Computed values

Within LAK on r²SCAN geometries, a Zn atom (with a share of the trapped electrons; neighbours O at 2.01, 2.01 and 2.22 Å; nearest metal Ga at 2.48 Å; 3.75 Å from the defect) at interstitial H (charge -1; as a hydroxyl; nearest metals Ga at 2.4 Å, Ga at 2.5 Å, Zn at 2.8 Å, Ga at 2.9 Å and Ga at 3.1 Å) in a-InGaZnO$_{4}$ (remark: such values missed their lab check; a learned potential made the glass; metals trap two of the electrons, and in HSE06 such forms are almost never as stable as charge +1) is found to have a quadrupole coupling C_Q of ⁶⁷Zn of 27.9 MHz and a field-gradient asymmetry η of 0.70.